LAK on r²SCAN geometries gives an O atom (bonded to 1 In, 1 Ga and 2 Zn; 3.00 Å from the defect) at interstitial H (charge +1; as a hydroxyl; nearest metals Ga at 2.4 Å, Zn at 2.5 Å, In at 2.7 Å, Ga at 2.8 Å and In at 3.1 Å) in InGaZnO$_{4}$ with an amorphous structure (remark: such values missed their lab check; a learned potential made the glass; the sign means little, as η is near 1) a ¹⁷O NMR quadrupolar coupling parameter C_Q of -1.18 MHz.